DFT results

compound & case & method & remark & binding energy of the Mo 3d5/2 photoemission line (zero at the Fermi level, calibrated using one measured line) [eV] & Mo 3d5/2 core-level shift with respect to the substrate line [eV] \\
\hline
Mo(110)-(2×1) with 0.5 ML of O in threefold hollow sites & surface Mo atom (bonded to 10 Mo, and to O of the adsorbate; 1.2 Å below the adsorbate-free surface's top heavy atom) beside reacted BuPO3H2 (split into C4H10O3P (on Mo) and H (on O)), surface coverage 0.55 nm⁻² & RPBE ΔSCF on r2SCAN+rVV10 geometries & its lab check passed, but had no case like this; other products may be lower & 227.75 & -0.15 \\